{"formula": "Y3MoC3", "sg": "Cmcm", "case": "La substituting for Y (site 1 of 2), 8.33% La", "xc": "HSE06", "density of states within about 0.4 eV of the Fermi level [states/eV per atom]": 0.320}